NiNb2O6 [C2/m] by RS-DDH -> maximum site-projected spin moment 1.748 μ_B